InZnSc (P31m, no. 157), silver substituting for zinc (next to 3 In and 6 Sc), 1/9 substitution | r2SCAN meta-GGA | substitution energy: 0.1 eV
Au2Nb (P6/mmm, no. 191), tin substituting for gold, 1/18 substitution | DFT (PBEsol) (remark: doubtful) | substitution energy: 1.0 eV
FeNaCs2Cl6 (I4/mmm, no. 139), bromine substituting for chlorine, 1/18 substitution | HSE06 hybrid DFT | substitution energy: 0.4 eV
pyrochlore Sn2La2O7, arsenic substituting for oxygen (next to 4 La), 1/28 substitution | SevenNet-l3i5+D3(BJ) (machine-learned potential) | substitution energy: 9.5 eV
InNi3 (P63/mmc, no. 194), platinum substituting for nickel, 1/18 substitution | r2SCAN meta-GGA | substitution energy: -0.6 eV
Sn4ZrS4Se6 (P3m1, no. 156), antimony substituting for selenium (site 4 of 6), 1/18 substitution | PET-OMat-S+D3(BJ) (machine-learned potential) | substitution energy: 1.5 eV
AlFeRu2 (R-3m, no. 166), iridium substituting for ruthenium, 1/16 substitution | HSE06 hybrid DFT | substitution energy: -0.8 eV
In3AgAu2YCa2 (Cm, no. 8), hafnium substituting for calcium, 1/6 substitution | r2SCAN meta-GGA | substitution energy: 0.9 eV
epsilon-FeSi (P213), Ir substituting for Fe, 1 in 16 | DFT (PBEsol) (remark: doubtful) | substitution energy: 0.2 eV
FeSi2 (P4/mmm), Rh substituting for Si, 1 in 16 | mBEEF | substitution energy: 0.1 eV
NiTi3 (Pm-3n, no. 223), zinc substituting for nickel, 1/8 substitution | rev-vdW-DF2 (remark: doubtful: it includes the strain energy of another functional's geometry) | substitution energy: 0.3 eV
teepleite (Na2H4BO4Cl), tellurium substituting for chlorine, 1/4 substitution | r2SCAN meta-GGA | substitution energy: 4.4 eV
monoclinic As2Se3 (P21/c), Sb substituting for Se (site 2 of 3), 1 in 24 | HSE06+D3(BJ) (remark: doubtful: it includes the strain energy of another functional's geometry) | substitution energy: 1.3 eV
NaCl-type SnSe, yttrium substituting for tin, 1/16 substitution | PET-OMat-S (machine-learned potential) | substitution energy: -3.0 eV
CuNi9Nb2 (P4/mmm, no. 123), vanadium substituting for niobium, 1/8 substitution | PET-MAD-S 1.6 (machine-learned potential) | substitution energy: 0.1 eV
fcc Co, substitutional tungsten atom, 1/27 substitution | vdW-DF-cx (remark: doubtful: it includes the strain energy of another functional's geometry) | substitution energy: 0.5 eV
NiCo2Fe5 (R3m, no. 160), manganese substituting for iron (site 2 of 5), 1/20 substitution | MACE-MPA-0 (machine-learned potential) | substitution energy: 0.1 eV
Heusler Co2MnSi, gallium substituting for silicon, 1/8 substitution | DFT (PBEsol) | substitution energy: 0.8 eV
IrRuTaSc (F-43m, no. 216), molybdenum substituting for tantalum, 1/8 substitution | PET-OMAD-S (machine-learned potential) | substitution energy: 1.4 eV
CaBaGe (Pnma, no. 62), bismuth substituting for calcium, 1/8 substitution | DFT (PBEsol) | substitution energy: 0.4 eV
AlIn6P6As (P1, no. 1), silicon substituting for phosphorus (site 4 of 6), 1/12 substitution | SevenNet-l3i5 (machine-learned potential) | substitution energy: 1.4 eV
Ga3In3As2Sb4 (P3m1, no. 156), aluminum substituting for indium (site 1 of 3), 1/9 substitution | MS1 (remark: doubtful: it includes the strain energy of another functional's geometry) | substitution energy: -0.4 eV
Ta2TiC2 (C2/c, no. 15), oxygen substituting for carbon, 1/12 substitution | MACE-MPA-0 (machine-learned potential) | substitution energy: -2.0 eV
beta-InSe, tungsten substituting for indium, 1/16 substitution | DFT-LDA (remark: doubtful: it includes the strain energy of another functional's geometry) | substitution energy: 4.1 eV